Computed values

formula & space group & case & theory & result \\
\hline
ScAgSn & F$\bar{4}$3m, cubic & NM calculation & r2SCAN & formation energy -0.48 eV per atom \\
AgBSeS & I212121 & - & r²SCANh & magnetic moment 0.00 μB per atom \\